Calculated properties

compound, case, theory, remark, result
aqueous-phase hydrolysis of the Si-O linkage by water in the Si(OH)2F-OSiH3 cluster representing SiO2, "associative mechanism, in pure water, 3 extra water molecules treated explicitly", LC-ωPBE-D3(BJ)/SMD//B3LYP-D4, this method missed its lab check, Gibbs free energy of the fourth transition state (Si-O bond cleavage) relative to the separated reactants at 25 °C 54.8 kJ/mol; ΔG(separated reactants → product complex) at 25 °C 21.7 kJ/mol
aqueous cleavage of the Si-O bond of SiF2-O in the ring SiF2O(SiH2O)3 (a cluster model of SiO2) by acid hydrolysis with H3O⁺, "explicit solvation by 3 further H2O, 1 mol dm⁻³ etchant, by an associative mechanism", LC-ωPBE-D3(BJ)/SMD//B3LYP-D4, "this method missed its lab check; in ωB97M-V/SMD it lies below a neighboring minimum, so is no barrier from that side; probably too high, as the hydronium must stay beside the bond", Gibbs free energy of the fourth transition state (Si-O bond cleavage) relative to the separated reactants at 25 °C 77.3 kJ/mol
wet-etch step in which aqueous HF2⁻ breaks the Si-Ge bond of the SiGe cluster model SiH2F-GeH3, "explicit solvation by 3 further H2O, 1 mol dm⁻³ etchant, by an associative mechanism", r²SCAN-D4/SMD//B3LYP-D4, "this method missed its lab check; in ωB97M-V/SMD it lies below a neighboring minimum, so is no barrier from that side", Gibbs free energy of the fourth transition state (2 H transfers) relative to the separated reactants at 25 °C 9.8 kJ/mol
the aqueous cleavage of the Si-N bond of Si(NH2)2F-NHSiH3 (a cluster model of silicon nitride) by water (helped by ethylenediamine), "3 further explicit waters, etchant at 1 mol/L, associative path", ωB97M-V/SMD//B3LYP-D4, "this method missed its lab check; in ωB97M-V/SMD it lies below a neighboring minimum, so is no barrier from that side", Gibbs free energy of the fourth transition state (Si-N bond cleavage) relative to the separated reactants at 25 °C 15.3 kJ/mol
rupture of the Si–N linkage of Si(OH)3–NHSiH3 (a molecular model of silicon nitride) on reaction with the F⁻ ion in water, "explicit solvation by 3 further H2O, 1 mol dm⁻³ etchant, by an associative mechanism", DLPNO-CCSD(T)/CBS//B3LYP-D4 plus ωB97M-V/SMD solvation, this method missed its lab check, Gibbs free energy of the fourth transition state (Si-N bond cleavage) relative to the separated reactants at 25 °C 51.6 kJ/mol; ΔG(separated reactants → product complex) at 25 °C -2.4 kJ/mol
H3PO4-mediated Si–N bond cleavage in the Si(NH2)3-NHSi(OH)3 cluster model of SiN_x in water, "explicit solvation by 3 further H2O, 1 mol dm⁻³ etchant, by an associative mechanism", ωB97M-V/SMD//B3LYP-D4, this method missed its lab check, Gibbs free energy of the fourth transition state (Si-N bond cleavage) relative to the separated reactants at 25 °C -31.9 kJ/mol; ΔG(separated reactants → product complex) at 25 °C -45.8 kJ/mol
the aqueous cleavage of the V-O bond of VO(OH)2-OVO(OH)2 (a cluster model of V2O5) by H2O2 (keeping its O-O bond), "3 further explicit waters, etchant at 1 mol/L, a path on which the metal first binds the new group", LC-ωPBE-D3(BJ)/SMD//B3LYP-D4, "this method missed its lab check; includes the metal's uptake of water; the metal may hold too few waters; forms with a further bridge, which can be much lower, were left out", "relative Gibbs energy of TS4 (hydrogen transfer, 25 °C, separated reactants taken as zero) 21.6 kJ/mol; Gibbs energy of the fourth intermediate relative to the separated reactants (with the bond whole and a new group other than water on the metal, 25 °C) 16.4 kJ/mol; ΔG of TS5 (V–O cleavage) vs. separated reactants at 25 °C 44.7 kJ/mol; ΔG(separated reactants → product complex) at 25 °C 20.4 kJ/mol"
the aqueous cleavage of the Si-N bond of Si(NH2)3-NHSi(OH)3 (a cluster model of silicon nitride) by water (helped by H3PO4), "3 further explicit waters, etchant at 1 mol/L, associative path", ωB97M-V/SMD//B3LYP-D4, this method missed its lab check, "Gibbs energy of the Si–O bond-forming transition state TS4 referenced to infinitely separated reactants at 25 °C -37.4 kJ/mol; ΔG(INT4) vs. separated reactants (adduct, 25 °C) -71.2 kJ/mol; Gibbs free energy change from the isolated reactants to the fifth transition state, which involves 2 hydrogen transfers, at 25 °C -60.0 kJ/mol; Gibbs free energy of the fifth intermediate (adduct) relative to the separated reactants at 25 °C -105.1 kJ/mol; Gibbs energy of the sixth activated complex (Si-O cleavage) minus the summed Gibbs energies of the isolated reactants at 25 °C -30.5 kJ/mol; relative Gibbs energy of adduct IM6 at 25 °C (separated reactants = 0) -67.7 kJ/mol"
aqueous cleavage of the Si-F bond of Si(OSiH3)3-F (a cluster model of fluorinated SiO2) by water, "associative mechanism, in pure water, 3 extra water molecules treated explicitly", PBE0-D3(BJ)/SMD//B3LYP-D4, this method missed its lab check, "Gibbs energy of the fourth transition state relative to the separated reactants (Si-F breaks and 2 H transfers, 25 °C) 65.5 kJ/mol; ΔG(separated reactants → product complex) at 25 °C 26.8 kJ/mol"
Si–N bond cleavage in the silicon nitride cluster model Si(NH2)2F-NHSiH3 by two HF molecules in aqueous solution, "associative mechanism, 3 additional explicit waters, preformed etchant complex at 1 mol/L", LC-ωPBE-D3(BJ)/SMD//B3LYP-D4, this method missed its lab check, "Gibbs free energy of the fourth transition state (2 H transfers) relative to the separated reactants at 25 °C -70.2 kJ/mol; ΔG(INT4) vs. separated reactants (adduct, 25 °C) -82.3 kJ/mol; ΔG of TS5 (Si–N cleavage) vs. separated reactants at 25 °C -55.8 kJ/mol; ΔG(separated reactants → product complex) at 25 °C -141.7 kJ/mol"
Si–N scission of a water-solvated silicon nitride cluster (Si(NHSiH3)(NH2)2-NH2) by HF in combination with the H3O⁺ cation, "associative mechanism, 3 additional explicit waters, preformed etchant complex at 1 mol/L", PBE0-D3(BJ)/SMD//B3LYP-D4, this method missed its lab check, "Gibbs energy of the Si–F bond-forming transition state TS4 referenced to infinitely separated reactants at 25 °C -68.8 kJ/mol; ΔG(INT4) vs. separated reactants (adduct, 25 °C) -153.3 kJ/mol; ΔG of TS5 (Si–N cleavage) vs. separated reactants at 25 °C -117.7 kJ/mol; ΔG(separated reactants → product complex) at 25 °C -152.8 kJ/mol"
the aqueous oxidation of the Si-Si bond of SiH(SiH3)F-SiH3 (a cluster model of silicon) by HO2⁻, "3 further explicit waters, etchant at 1 mol/L, multistep oxidation", DLPNO-CCSD(T)/CBS//B3LYP-D4 plus ωB97M-V/SMD solvation, this method missed its lab check, "Gibbs energy of the fourth transition state relative to the separated reactants (Si-O forms, Si-Si breaks, O-O breaks and H transfer, 25 °C) -9.7 kJ/mol; ΔG(separated reactants → product complex) at 25 °C -557.0 kJ/mol"